First-principles data

| Formula | Case | Functional | Remark | ΔE, separated reactants → adsorbed products [eV] |
|---|---|---|---|---|
| clean tungsten (110) surface | reaction HfCl4 → HfCl3* + Cl* at a full inhibitor layer of diethyl disulfide (bound by Et2S2 → 2 C2H5S*; 2.7 per nm²), 1.48 nm² cell | rev-vdW-DF2//r²SCAN+rVV10 | not checked against measurements; the inhibitors move aside, over an unknown barrier | -0.38 |